We ran r²SCAN on chalcopyrite AgGaS2 in No. 122 and found that its mean linear thermal expansion (100 K) is 2.9 ppm/K, its mean linear thermal expansion (200 K) is 6.1 ppm/K, its mean linear thermal expansion (300 K) is 7.2 ppm/K, its mean linear thermal expansion (400 K) is 7.7 ppm/K, its mean linear thermal expansion (500 K) is 7.9 ppm/K and its mean linear thermal expansion (700 K) is 8.2 ppm/K. Measurements on it find a linear thermal expansion coefficient of 3.33 10⁻⁶/K (chalcopyrite, 301 K, average over axes, X-ray powder diffraction).

We ran r²SCAN on Cu3Au-type MnZn3 and found that its mean linear thermal expansion (100 K) is 13.9 ppm/K, its mean linear thermal expansion (200 K) is 18.6 ppm/K, its mean linear thermal expansion (300 K) is 19.8 ppm/K, its mean linear thermal expansion (400 K) is 20.0 ppm/K, its mean linear thermal expansion (500 K) is 20.0 ppm/K and its mean linear thermal expansion (700 K) is 21.0 ppm/K.

When LaRhIn in No. 189 is calculated with r²SCAN, the mean linear thermal expansion (100 K) is 12.3 ppm/K, the mean linear thermal expansion (200 K) is 13.9 ppm/K, the mean linear thermal expansion (300 K) is 14.2 ppm/K, the mean linear thermal expansion (400 K) is 14.3 ppm/K, the mean linear thermal expansion (500 K) is 14.4 ppm/K and the mean linear thermal expansion (700 K) is 14.5 ppm/K.

We ran r²SCAN on rhombohedral BaTiO3 in R3m and found that its mean linear thermal expansion (1000 K) is 10.5 ppm/K and its mean linear thermal expansion (1300 K) is 10.5 ppm/K.

We ran r²SCAN on LaMn4Al8 in No. 139 and found that its mean linear thermal expansion (100 K) is 7.7 ppm/K, its mean linear thermal expansion (200 K) is 13.2 ppm/K, its mean linear thermal expansion (300 K) is 14.9 ppm/K, its mean linear thermal expansion (400 K) is 15.7 ppm/K, its mean linear thermal expansion (500 K) is 16.1 ppm/K and its mean linear thermal expansion (700 K) is 16.7 ppm/K.

When L12 Fe3Ga is calculated with r²SCAN, the mean linear thermal expansion (100 K) is 7.1 ppm/K, the mean linear thermal expansion (200 K) is 11.3 ppm/K, the mean linear thermal expansion (300 K) is 12.6 ppm/K, the mean linear thermal expansion (400 K) is 13.2 ppm/K, the mean linear thermal expansion (500 K) is 13.5 ppm/K and the mean linear thermal expansion (700 K) is 13.9 ppm/K.

We ran r²SCAN on ordered Mg0.25Zn0.75Se in No. 121 and found that its mean linear thermal expansion (1000 K) is 8.1 ppm/K and its mean linear thermal expansion (1300 K) is 8.2 ppm/K.

When PbSnTe2 in No. 160 is calculated with r²SCAN+rVV10, the mean linear thermal expansion (1000 K) is 11.7 ppm/K.